Simulation summary

With PBEsol, we obtain for Ta$_3$P$_5$ in Cmcm a DOS within ~0.4 eV of E$_F$ of 0.427 states/eV per atom, an isotropic shear modulus μ (Hill approximation) of 51.26 GPa, an aggregate Young's modulus Y (VRH) of 132.9 GPa, a Voigt-Reuss-Hill Poisson ratio ν$_{VRH}$ of 0.296, a v$_L$ (polycrystal) of 4.574 km s⁻¹ and a speed of sound (shear waves, polycrystal) of 2.462 km s⁻¹. Calculations on alpha-Sr2VO4 in I4/mmm (+1.6% biaxial strain in the (100) plane) with PBEsol yield a magnetic moment of 0.1 μ_B/atom. With SCAN, we obtain for RhCu$_2$In in P4/mmm a DOS within ~0.2 eV of E$_F$ of 0.228 states/eV per atom and a mean carrier speed at the Fermi energy of 6.961 10⁵ m/s. Calculations on Zn$_2$HgSTe$_2$ in Imm2 (using the Cd$_2$HgSTe$_2$ cell parameters) with HSE06 yield a theoretical E$_g$ (direct) of 0.718 eV. Calculations on FePb2 in P42/mnm with PBEsol+DMFT (remark: not the ground state) yield a largest screened d-shell local moment in the paramagnetic phase of 1.687 μB, a maximum short-time (τ = 0) d-shell moment of 2.262 μB and an effective mass enhancement of 3.710. Calculations on delafossite YCuO$_2$ in R$\bar{3}$m with PBEsol+U yield a static k value of 10. Calculations on ScPtSn in F$\bar{4}$3m with MS2 yield a theoretical E$_{gap}$ of 0.0 eV. Calculations on IrCu$_7$ in Fm$\bar{3}$m with MS2 yield a DOS within ~0.2 eV of E$_F$ of 0.478 states/eV per atom.